Task: estimate the r²SCAN result for Mo2TcSi (P42/mmc).
Answer: ρ_calc 9.25 g cm⁻³, ΔE vs. competing phases 43 meV per atom, cohesive energy of the solid 5.83 eV atom⁻¹ and density of states at the Fermi level 0.55 per eV per atom

Task: estimate the r²SCAN result for K6NaMg7H8F13 (P4mm).
Answer: ρ_calc 2.61 g cm⁻³, ΔE vs. competing phases 6 meV per atom and cohesive energy of the solid 3.72 eV atom⁻¹

Q: What does r²SCAN give for Ta2ZnGa5 (P-4m2)?
A: The ρ_calc is 10.41 g cm⁻³, the ΔE vs. competing phases is -5 meV per atom, the cohesive energy of the solid is 4.17 eV atom⁻¹ and the density of states at the Fermi level is 0.20 per eV per atom.

Task: estimate the r²SCAN result for HgAl2SiSb4 (I-42m).
Answer: ρ_calc 5.36 g cm⁻³, ΔE vs. competing phases 59 meV per atom and cohesive energy of the solid 2.89 eV atom⁻¹

Task: estimate the r²SCAN result for Y2Sc4O9 (P63cm).
Answer: ρ_calc 4.31 g cm⁻³, ΔE vs. competing phases 59 meV per atom and cohesive energy of the solid 7.13 eV atom⁻¹

Q: What does r²SCAN give for Sr8MnGe (R3m)?
A: The ρ_calc is 2.83 g cm⁻³, the cohesive energy of the solid is 2.30 eV atom⁻¹ and the density of states at the Fermi level is 0.44 per eV per atom.

Task: estimate the r2SCAN+rVV10 result for In2Al3Sb5 (C2).
Answer: ρ_calc 4.90 g cm⁻³, ΔE vs. competing phases 1 meV per atom and cohesive energy of the solid 3.27 eV atom⁻¹

Task: estimate the r2SCAN+U result for CrTaO4 (chromium tantalate) (Pmc21).
Answer: ρ_calc 6.90 g cm⁻³ and ΔE vs. competing phases 97 meV per atom

Task: estimate the r²SCAN result for CaSiN2 (I-42d).
Answer: ρ_calc 3.34 g cm⁻³, ΔE vs. competing phases 17 meV per atom and cohesive energy of the solid 5.51 eV atom⁻¹

Q: What does r²SCAN give for IrV2O6 (P21/c)?
A: The ρ_calc is 7.12 g cm⁻³, the ΔE vs. competing phases is 19 meV per atom, the cohesive energy of the solid is 5.79 eV atom⁻¹ and the density of states at the Fermi level is 0.05 per eV per atom.

Task: estimate the r2SCAN+rVV10 result for YBeSi2 (Cmcm).
Answer: ρ_calc 3.93 g cm⁻³, cohesive energy of the solid 4.90 eV atom⁻¹ and density of states at the Fermi level 0.319 per eV per atom

In experiments on Ga2S3 (Cc), the density is 3.75 g/cm³ and the cohesive energy is 3.92 eV per atom (heats of formation).
Q: What does r²SCAN give for hexagonal gallium(III) sulfide (P61)?
A: The ρ_calc is 3.56 g cm⁻³ and the cohesive energy of the solid is 3.72 eV atom⁻¹.

Task: estimate the r2SCAN+rVV10 result for NiPt3Ge4Te4 (R3).
Answer: ρ_calc 9.98 g cm⁻³, ΔE vs. competing phases 46 meV per atom, cohesive energy of the solid 4.52 eV atom⁻¹ and density of states at the Fermi level 0.05 per eV per atom

Task: estimate the r²SCAN result for Re3Ru2OsB9 (P3m1).
Answer: ρ_calc 12.20 g cm⁻³, ΔE vs. competing phases 8 meV per atom, cohesive energy of the solid 7.00 eV atom⁻¹ and density of states at the Fermi level 0.25 per eV per atom

Q: What does r2SCAN+rVV10 give for La7Te8 (Cmcm)?
A: The ρ_calc is 6.32 g cm⁻³, the ΔE vs. competing phases is 23 meV per atom, the cohesive energy of the solid is 5.14 eV atom⁻¹ and the density of states at the Fermi level is 0.52 per eV per atom.

Q: What does rev-vdW-DF2 give for InZrS3 (P-3m1)?
A: The ρ_calc is 4.19 g cm⁻³ and the ΔE vs. competing phases is 25 meV per atom.

Task: estimate the r²SCAN result for Sr3LaGa2Ir2As2O6 (P4mm).
Answer: ρ_calc 7.86 g cm⁻³, ΔE vs. competing phases 108 meV per atom, cohesive energy of the solid 5.34 eV atom⁻¹ and density of states at the Fermi level 0.20 per eV per atom

Task: estimate the r2SCAN+rVV10 result for CuAu-ordered In0.5Ga0.5P.
Answer: ρ_calc 4.51 g cm⁻³, ΔE vs. competing phases 28 meV per atom and cohesive energy of the solid 3.60 eV atom⁻¹

Q: What does r²SCAN give for RbZn13 (Fm-3c)?
A: The ρ_calc is 6.82 g cm⁻³, the cohesive energy of the solid is 1.50 eV atom⁻¹ and the density of states at the Fermi level is 0.14 per eV per atom.

Q: What does r²SCAN give for Ba7Cd2Zn4Hf4O21 (I-4m2)?
A: The ρ_calc is 7.04 g cm⁻³, the ΔE vs. competing phases is 93 meV per atom and the cohesive energy of the solid is 5.59 eV atom⁻¹.

Task: estimate the r²SCAN result for TiV4Al2C3 (R-3m).
Answer: ρ_calc 4.92 g cm⁻³, ΔE vs. competing phases 3 meV per atom, cohesive energy of the solid 6.01 eV atom⁻¹ and density of states at the Fermi level 0.44 per eV per atom

Task: estimate the r²SCAN result for LaTaSi2N4S (P-6c2).
Answer: ρ_calc 5.66 g cm⁻³, cohesive energy of the solid 6.21 eV atom⁻¹ and density of states at the Fermi level 0.308 per eV per atom

Q: What does GGA-PBEsol give for AcCrO3 (Pm-3m)?
A: The ρ_calc is 9.20 g cm⁻³ and the ΔE vs. competing phases is -156 meV per atom.

Q: What does r2SCAN+rVV10 give for Bi3W4P3S8 (P3)?
A: The ρ_calc is 6.87 g cm⁻³, the ΔE vs. competing phases is 116 meV per atom and the cohesive energy of the solid is 4.75 eV atom⁻¹.